pristine AlN (10-10) facet, surface Al atom (bonded to H and 3 N; 0.1 Å above the adsorbate-free surface's top heavy atom; one of 2 alike) beside reacted Si2H6 (split into H4Si2 (on N) and 2 × H (on Al)), coverage 1.08 per nm² by PBEsol ΔSCF on r²SCAN+rVV10 geometries (remark: its lab check passed, but had no case like this; its calibration, in a metal, may not carry over; other products may be lower) → Al 2p3/2 core ionization energy (relative to the vacuum level of the surface with no adsorbate, calibrated using one experimental peak) 77.81 eV